Relaxed structures from a DFT study of interstitial Li at the C core of the 90° Shockley partial in SiC (F-43m)

They can include metastable forms and reference structures, such as a clean host or a free molecule. Learned potentials proposed many of the starting structures, and made any amorphous part.

The defect in the dipole's cell (C288LiSi288, net moment 1 μB), relaxed in r2SCAN:
577
Lattice="15.0888 -15.1411 0.0158 16.9147 15.1411 -0.0209 0 0 12.3218" pbc="T T T"
C 15.714 -12.93 0.019
Si 17.463 -12.289 0.017
C 12.056 -10.417 0.022
C 17.396 -10.402 0.01
Si 13.841 -9.78 0.016
C 8.443 -7.88 0.022
C 13.822 -7.885 0.01
Si 15.607 -7.257 0.006
Si 10.242 -7.238 0.007
C 15.638 -5.366 0.003
Si 22.672 -4.814 0.009
Si 6.6 -4.696 0.015
C 22.689 -2.955 0.004
C 27.836 -2.896 0.013
C 6.526 -2.806 0.009
Si 2.879 -2.199 0.016
C 2.627 -0.311 0.038
C 14.287 -0.314 -0.002
Si 0.825 0.318 0.013
Si 6.055 0.359 0.02
C 27.259 2.157 0.038
Si 23.539 2.749 0.049
Si 29.05 2.824 0.013
Si 12.823 2.901 -0.005
C 18.153 4.73 -0.004
C 23.555 4.675 0.027
C 12.866 4.768 0
Si 19.95 5.349 0.001
Si 25.352 5.338 0.006
Si 14.628 5.381 -0.003
C 9.339 7.243 -0.011
C 19.967 7.248 0.002
C 14.635 7.258 0.001
Si 11.101 7.862 0.012
Si 16.4 7.888 -0.002
Si 21.756 7.884 0.008
C 11.075 9.728 0.034
C 16.364 9.775 -0.003
C 21.732 9.785 -0.001
Si 12.821 10.373 0.005
Si 18.129 10.407 -0.005
C 18.035 12.296 -0.009
Si 14.477 12.903 -0.011
Si 24.429 -2.345 0.108
Si 10.912 0.503 0.135
C 24.509 -0.531 0.29
Li 25.662 0.921 0.746
Si 8.814 0.506 1.166
C 9.408 -2.733 1.45
C 20.033 -10.37 1.53
C 16.489 -7.888 1.546
C 21.777 -7.884 1.532
Si 18.258 -7.257 1.541
Si 23.548 -7.29 1.543
C 18.28 -5.377 1.539
C 23.541 -5.441 1.546
C 12.964 -5.349 1.548
Si 20.052 -4.766 1.538
Si 9.366 -4.66 1.511
Si 14.768 -4.729 1.544
C 20.119 -2.885 1.533
C 14.871 -2.837 1.544
Si 21.886 -2.298 1.541
Si 11.334 -2.151 1.525
Si 16.686 -2.207 1.533
C 22.066 -0.404 1.503
C 26.912 -0.437 1.5
C 16.924 -0.321 1.519
Si 18.748 0.304 1.488
Si 30.207 0.307 1.541
C 3.265 2.226 1.539
C 13.645 2.221 1.536
C 18.958 2.193 1.521
C 8.45 2.319 1.465
Si 20.794 2.794 1.526
Si 4.987 2.902 1.519
Si 10.201 2.949 1.521
Si 15.423 2.851 1.534
C 15.494 4.738 1.536
C 20.848 4.702 1.538
C 10.221 4.797 1.533
Si 6.7 5.401 1.505
Si 11.989 5.387 1.538
Si 17.274 5.367 1.536
C 11.987 7.251 1.547
C 17.291 7.258 1.538
Si 13.747 7.88 1.541
Si 19.071 7.889 1.539
C 13.713 9.757 1.544
C 19.042 9.785 1.538
Si 15.463 10.398 1.538
Si 20.822 10.428 1.538
C 15.376 12.283 1.532
Si 17.116 12.929 1.531
C 16.914 14.82 1.53
C 13.062 -12.937 1.565
Si 14.824 -12.297 1.561
C 14.743 -10.407 1.556
Si 11.155 -9.781 1.565
Si 16.51 -9.774 1.55
C 11.136 -7.875 1.553
Si 7.543 -7.23 1.564
Si 12.935 -7.247 1.551
C 7.549 -5.298 1.551
Si 25.287 -4.802 1.604
C 3.828 -2.816 1.56
Si 26.97 -2.258 1.57
Si 5.613 -2.146 1.572
C 5.344 -0.259 1.617
C 11.753 -0.3 1.586
Si 3.489 0.341 1.57
Si 13.495 0.329 1.553
Si 26.347 2.838 1.631
C 26.259 4.715 1.559
Si 22.655 5.322 1.566
C 22.669 7.247 1.55
C 25.249 -2.935 1.669
C 24.39 2.102 1.654
Si 23.81 0.173 1.845
C 9.091 -0.278 2.892
Si 8.6 -2.104 3.022
Si 21.29 0.26 3.027
Si 27.552 0.282 3.034
Si 7.581 2.947 3.014
C 7.582 4.801 3.04
C 15.723 -12.928 3.101
Si 17.472 -12.288 3.099
C 12.068 -10.407 3.102
C 17.399 -10.404 3.09
Si 13.848 -9.774 3.096
Si 19.153 -9.763 3.081
C 8.441 -7.876 3.105
C 13.827 -7.882 3.09
C 19.131 -7.891 3.08
Si 15.61 -7.255 3.086
Si 20.895 -7.277 3.075
Si 10.238 -7.225 3.091
C 15.64 -5.366 3.083
C 20.898 -5.421 3.076
C 10.255 -5.3 3.074
Si 22.665 -4.849 3.08
Si 12.079 -4.702 3.088
Si 17.424 -4.738 3.079
Si 6.652 -4.638 3.097
C 22.666 -3.025 3.073
C 17.519 -2.852 3.076
C 27.856 -2.899 3.104
C 12.159 -2.804 3.095
C 6.647 -2.671 3.095
Si 2.873 -2.201 3.095
Si 14.017 -2.19 3.087
Si 19.305 -2.231 3.072
C 2.638 -0.309 3.096
C 14.288 -0.307 3.106
C 19.507 -0.342 3.059
C 29.389 -0.324 3.085
Si 0.841 0.32 3.087
Si 10.862 0.347 3.088
Si 16.093 0.323 3.078
C 21.654 2.148 3.09
C 11.015 2.238 3.056
C 16.281 2.211 3.071
C 27.292 2.193 3.113
C 5.826 2.35 3.071
Si 18.083 2.839 3.065
Si 29.07 2.836 3.091
Si 12.788 2.857 3.07
C 12.846 4.738 3.076
C 18.158 4.733 3.072
C 23.551 4.673 3.126
Si 25.351 5.345 3.109
Si 9.344 5.402 3.068
Si 14.618 5.366 3.076
Si 19.956 5.355 3.077
C 14.628 7.247 3.079
C 9.339 7.256 3.074
C 19.977 7.261 3.078
Si 11.105 7.861 3.089
Si 16.396 7.883 3.078
Si 21.771 7.902 3.085
C 11.087 9.719 3.109
C 16.361 9.77 3.078
C 21.763 9.826 3.078
Si 12.829 10.372 3.09
Si 18.126 10.405 3.077
C 18.032 12.294 3.072
Si 14.479 12.922 3.075
Si 24.349 -2.344 3.239
Si 6.018 0.5 3.219
Si 23.537 2.742 3.185
C 23.825 -0.516 3.711
Si 8.109 0.51 4.251
C 22.287 -0.51 4.392
C 8.441 2.32 4.549
Si 14.827 -12.296 4.645
C 14.744 -10.406 4.637
C 20.033 -10.365 4.631
Si 11.157 -9.775 4.641
Si 16.511 -9.773 4.632
C 11.141 -7.869 4.629
C 16.49 -7.887 4.627
C 21.779 -7.882 4.616
Si 18.259 -7.257 4.62
Si 23.548 -7.283 4.629
Si 7.542 -7.228 4.644
Si 12.937 -7.246 4.629
C 12.968 -5.351 4.623
C 18.283 -5.378 4.619
C 23.544 -5.429 4.633
C 7.548 -5.3 4.638
Si 20.056 -4.771 4.615
Si 9.363 -4.662 4.626
Si 14.77 -4.73 4.622
C 20.125 -2.898 4.611
C 3.811 -2.835 4.629
C 14.875 -2.841 4.621
C 9.401 -2.735 4.62
Si 21.898 -2.337 4.597
Si 26.969 -2.265 4.627
Si 11.291 -2.153 4.65
Si 16.684 -2.206 4.616
Si 5.578 -2.147 4.633
C 26.769 -0.369 4.564
C 16.917 -0.32 4.617
Si 13.43 0.341 4.643
Si 18.713 0.313 4.598
Si 30.215 0.313 4.618
C 3.26 2.227 4.629
C 13.633 2.223 4.615
C 18.941 2.203 4.61
Si 15.42 2.848 4.611
Si 20.77 2.818 4.613
Si 4.983 2.908 4.623
Si 10.195 2.903 4.594
C 15.492 4.736 4.615
C 20.838 4.718 4.622
C 26.284 4.719 4.635
C 10.217 4.768 4.603
Si 22.647 5.337 4.646
Si 6.701 5.399 4.591
Si 11.983 5.376 4.618
Si 17.273 5.364 4.614
C 11.985 7.243 4.626
C 17.289 7.254 4.617
C 22.665 7.256 4.63
Si 13.747 7.872 4.621
Si 19.069 7.884 4.619
C 13.717 9.744 4.624
C 19.038 9.777 4.616
Si 15.465 10.396 4.619
Si 20.816 10.419 4.617
C 15.381 12.283 4.616
Si 17.122 12.929 4.616
C 16.932 14.823 4.615
C 13.064 -12.932 4.652
Si 25.3 -4.818 4.667
C 25.279 -2.965 4.714
C 5.17 -0.285 4.686
C 11.57 -0.269 4.692
Si 3.428 0.332 4.655
C 24.57 2.139 4.731
Si 26.356 2.814 4.662
Si 25.007 0.255 4.917
C 7.83 -0.286 5.961
Si 21.487 0.257 6.021
Si 19.323 -2.224 6.14
Si 8.32 -2.138 6.095
C 19.61 -0.34 6.088
Si 16.079 0.323 6.147
Si 27.576 0.262 6.106
C 21.685 2.156 6.124
C 5.878 2.254 6.147
C 11.071 2.347 6.15
Si 18.074 2.842 6.148
Si 7.591 2.933 6.101
C 7.581 4.788 6.125
Si 9.346 5.386 6.142
C 9.341 7.24 6.149
C 15.722 -12.927 6.187
Si 17.468 -12.285 6.181
C 12.059 -10.413 6.182
C 17.4 -10.398 6.173
Si 13.842 -9.777 6.178
Si 19.152 -9.744 6.163
C 8.442 -7.88 6.184
C 13.823 -7.882 6.171
C 19.137 -7.871 6.161
Si 15.608 -7.255 6.167
Si 20.906 -7.257 6.156
Si 10.24 -7.239 6.17
C 15.64 -5.364 6.164
C 20.924 -5.385 6.158
C 10.269 -5.328 6.154
Si 22.698 -4.792 6.171
Si 6.6 -4.695 6.176
Si 12.086 -4.715 6.163
Si 17.427 -4.736 6.159
C 22.748 -2.908 6.166
C 27.847 -2.913 6.169
C 6.526 -2.805 6.171
C 12.188 -2.824 6.16
C 17.527 -2.847 6.154
Si 2.881 -2.199 6.181
Si 14.024 -2.197 6.16
C 2.635 -0.311 6.207
C 14.283 -0.313 6.161
C 29.375 -0.337 6.15
Si 0.837 0.32 6.187
Si 6.057 0.359 6.181
C 16.273 2.212 6.153
C 27.278 2.16 6.188
Si 23.544 2.753 6.213
Si 29.055 2.831 6.173
Si 12.823 2.901 6.155
C 18.152 4.733 6.157
C 23.549 4.68 6.186
C 12.866 4.768 6.159
Si 25.352 5.333 6.175
Si 14.628 5.38 6.158
Si 19.948 5.353 6.162
C 14.635 7.257 6.162
C 19.967 7.25 6.162
Si 11.104 7.854 6.169
Si 16.4 7.887 6.159
Si 21.755 7.885 6.168
C 11.081 9.716 6.192
C 16.365 9.773 6.16
C 21.732 9.786 6.16
Si 12.828 10.358 6.162
Si 18.13 10.406 6.158
C 18.038 12.294 6.157
Si 14.475 12.907 6.153
Si 24.52 -2.327 6.304
Si 10.912 0.502 6.296
C 25.049 -0.505 6.732
Si 8.814 0.505 7.327
C 26.582 -0.494 7.491
C 9.408 -2.734 7.611
C 22.138 -0.387 7.607
Si 18.746 0.309 7.647
C 8.45 2.318 7.626
C 13.06 -12.936 7.726
Si 14.822 -12.297 7.723
C 14.741 -10.407 7.717
C 20.034 -10.37 7.692
Si 11.132 -9.805 7.721
Si 16.509 -9.773 7.712
C 11.129 -7.887 7.713
C 16.49 -7.886 7.707
C 21.775 -7.886 7.693
Si 12.929 -7.254 7.712
Si 18.26 -7.254 7.702
Si 23.546 -7.299 7.702
Si 7.544 -7.231 7.725
C 23.539 -5.453 7.706
C 12.962 -5.353 7.709
C 18.286 -5.373 7.698
C 7.549 -5.299 7.713
Si 20.06 -4.759 7.697
Si 9.365 -4.661 7.672
Si 14.767 -4.73 7.705
C 20.136 -2.875 7.686
C 3.83 -2.817 7.723
C 14.87 -2.838 7.704
Si 21.909 -2.28 7.689
Si 26.96 -2.33 7.713
Si 11.333 -2.151 7.687
Si 16.685 -2.206 7.693
Si 5.614 -2.147 7.734
C 11.752 -0.3 7.748
C 16.923 -0.319 7.68
Si 3.496 0.341 7.734
Si 13.493 0.33 7.716
Si 30.182 0.309 7.693
C 3.268 2.226 7.702
C 13.644 2.222 7.697
C 18.955 2.197 7.68
Si 26.27 2.723 7.723
Si 20.79 2.801 7.683
Si 4.988 2.902 7.681
Si 10.201 2.947 7.682
Si 15.422 2.851 7.696
C 15.494 4.738 7.699
C 20.845 4.706 7.699
C 26.244 4.664 7.709
C 10.22 4.795 7.694
Si 22.652 5.326 7.724
Si 6.699 5.399 7.666
Si 11.989 5.383 7.699
Si 17.274 5.367 7.698
C 11.987 7.246 7.709
C 22.667 7.249 7.711
C 17.291 7.257 7.7
Si 13.746 7.876 7.704
Si 19.071 7.888 7.702
C 13.712 9.752 7.708
C 19.043 9.783 7.7
Si 15.463 10.394 7.7
Si 20.823 10.427 7.7
C 15.372 12.28 7.695
Si 17.113 12.927 7.694
C 16.898 14.82 7.694
Si 25.289 -4.845 7.769
C 25.259 -3.005 7.846
C 5.348 -0.259 7.779
C 24.378 2.102 7.801
Si 23.889 0.225 7.961
C 9.091 -0.278 9.053
Si 21.323 0.258 9.148
Si 19.151 -9.764 9.242
C 13.821 -7.889 9.25
C 19.129 -7.893 9.241
Si 15.606 -7.259 9.246
Si 20.892 -7.281 9.235
Si 10.235 -7.232 9.25
C 15.639 -5.369 9.242
C 20.894 -5.425 9.236
C 10.254 -5.304 9.235
Si 22.66 -4.859 9.237
Si 12.077 -4.704 9.248
Si 17.424 -4.739 9.238
C 22.66 -3.037 9.223
C 17.522 -2.851 9.232
Si 14.017 -2.191 9.247
Si 19.311 -2.229 9.223
Si 8.6 -2.105 9.184
C 19.53 -0.34 9.202
C 29.282 -0.338 9.192
Si 0.839 0.32 9.24
Si 16.095 0.323 9.24
Si 27.401 0.259 9.15
C 21.653 2.148 9.244
C 11.014 2.238 9.218
C 16.282 2.211 9.233
C 27.246 2.16 9.241
C 5.827 2.349 9.232
Si 18.084 2.838 9.227
Si 29.037 2.817 9.235
Si 7.581 2.945 9.175
Si 12.788 2.857 9.233
C 12.845 4.738 9.239
C 18.158 4.732 9.235
C 7.581 4.799 9.2
Si 9.343 5.398 9.229
Si 14.617 5.365 9.239
Si 19.956 5.353 9.24
C 9.337 7.249 9.235
C 14.627 7.247 9.243
C 19.978 7.26 9.241
Si 16.396 7.882 9.24
Si 21.771 7.901 9.247
C 16.361 9.768 9.239
C 21.764 9.825 9.24
Si 18.126 10.403 9.238
C 18.031 12.292 9.232
Si 14.461 12.913 9.227
C 15.721 -12.929 9.261
Si 17.47 -12.289 9.26
C 12.051 -10.424 9.259
C 17.397 -10.405 9.251
Si 13.836 -9.784 9.255
C 8.441 -7.886 9.262
Si 6.652 -4.639 9.258
C 27.838 -2.898 9.268
C 12.159 -2.806 9.256
C 6.648 -2.672 9.257
Si 2.872 -2.202 9.255
C 2.636 -0.31 9.254
C 14.288 -0.307 9.268
Si 10.862 0.347 9.25
Si 23.526 2.754 9.327
C 23.545 4.678 9.285
Si 25.351 5.325 9.253
Si 11.105 7.848 9.255
C 11.086 9.699 9.278
Si 12.822 10.362 9.253
Si 24.341 -2.367 9.377
Si 6.02 0.499 9.381
C 23.814 -0.536 9.747
Si 8.11 0.51 10.414
C 22.285 -0.527 10.517
Si 21.887 -2.353 10.746
C 26.719 -0.375 10.748
Si 30.182 0.308 10.736
C 8.441 2.32 10.711
C 16.911 14.822 10.75
C 13.041 -12.94 10.798
Si 14.814 -12.302 10.799
C 14.736 -10.412 10.796
C 20.03 -10.368 10.791
Si 11.151 -9.783 10.799
Si 16.505 -9.777 10.791
C 11.139 -7.876 10.79
C 16.485 -7.891 10.787
C 21.774 -7.887 10.776
Si 18.255 -7.261 10.781
Si 23.543 -7.289 10.79
Si 7.543 -7.233 10.801
Si 12.934 -7.25 10.789
C 12.967 -5.354 10.783
C 18.277 -5.382 10.778
C 23.533 -5.438 10.793
C 7.549 -5.303 10.797
Si 20.049 -4.778 10.774
Si 25.288 -4.826 10.828
Si 9.363 -4.664 10.786
Si 14.77 -4.732 10.782
C 20.115 -2.903 10.765
C 3.811 -2.836 10.789
C 14.877 -2.843 10.78
C 9.401 -2.736 10.781
Si 26.938 -2.271 10.802
Si 11.291 -2.153 10.811
Si 16.688 -2.207 10.774
Si 5.578 -2.148 10.793
C 5.17 -0.286 10.846
C 16.928 -0.321 10.773
Si 3.427 0.332 10.813
Si 13.431 0.341 10.804
Si 18.73 0.309 10.751
C 3.258 2.225 10.789
C 13.634 2.223 10.777
C 18.946 2.2 10.77
Si 15.42 2.847 10.773
Si 20.773 2.81 10.772
Si 26.339 2.802 10.804
Si 4.982 2.906 10.783
Si 10.195 2.903 10.756
C 15.492 4.735 10.777
C 20.841 4.712 10.785
C 26.279 4.707 10.793
C 10.216 4.768 10.765
Si 22.647 5.336 10.807
Si 6.699 5.396 10.751
Si 11.983 5.375 10.782
Si 17.274 5.364 10.776
C 11.985 7.241 10.793
C 17.289 7.254 10.779
C 22.665 7.254 10.793
Si 13.745 7.873 10.785
Si 19.07 7.883 10.781
C 13.712 9.749 10.788
C 19.038 9.776 10.777
Si 15.462 10.395 10.778
Si 20.816 10.418 10.778
C 15.373 12.283 10.768
Si 17.115 12.928 10.768
C 25.249 -2.975 10.868
C 11.571 -0.269 10.853
C 24.554 2.13 10.875
Si 24.897 0.219 10.968
C 7.829 -0.286 12.123
C 19.616 -0.347 12.247
Si 21.502 0.239 12.189
Si 19.148 -9.749 12.324
C 19.13 -7.879 12.322
Si 20.898 -7.268 12.317
C 20.905 -5.403 12.319
C 10.27 -5.328 12.314
Si 12.088 -4.714 12.323
Si 17.424 -4.739 12.32
C 12.19 -2.823 12.32
C 17.525 -2.85 12.315
Si 14.027 -2.197 12.32
Si 19.321 -2.23 12.301
Si 8.319 -2.139 12.256
C 29.424 -0.344 12.289
Si 27.645 0.216 12.285
Si 16.085 0.322 12.305
C 21.692 2.143 12.289
C 16.275 2.21 12.313
C 5.877 2.254 12.308
C 11.071 2.347 12.311
Si 18.078 2.839 12.309
Si 7.59 2.933 12.263
C 7.58 4.789 12.286
Si 9.345 5.388 12.304
